We ran GGA-PBEsol on the (10-10) facet of Mg-Ni-Ga compound MgNi$_{4}$Ga$_{3}$ (space group R-3m) (3.6 Å thick film) and found that its surface energy γ is 1.69 J/m2.
When the (1 0 0) facet of Y-Co-Ag compound Y$_{4}$CoAg (space group C2/c) (8.1 Å thick film) is calculated with HISS (remark: doubtful: it includes the strain energy of another functional's geometry), the surface energy γ is 1.01 J/m2.